## a-InGaZnO4 (low density, 5.24 g/cc), O atom (of a hydroxyl; neighbours Ga at 1.88 Å (which has 4 O), Zn at 1.93 Å (4 O); H at 1.005 Å; 1.0 Å from the defect) at interstitial H (charge +1; as a hydroxyl; nearest metals Ga at 2.5 Å, Zn at 2.5 Å, Zn at 2.9 Å, In at 3.1 Å and In at 3.4 Å), 1 eV broadening, energy scale calibrated to ZnO's measured peak
r2SCAN with half a core hole results
remark: not checked against measurements; a learned potential made the glass
O K-edge XANES peak height (absolute cross section, peak 1 of 2): 1.04 Mb
maximum cross-section σ_max of O K-edge absorption peak 2 of 2: 1.56 Mb